Computed values

Task: estimate the r²SCAN result for Mg4HgIn [P4/mmm].
Answer: density 5.17 g/cm3, E_compound − E_competing phases 72 meV/atom, cohesive energy 1.72 eV atom⁻¹ and total density of states (TDOS) at EF 0.34 per eV per atom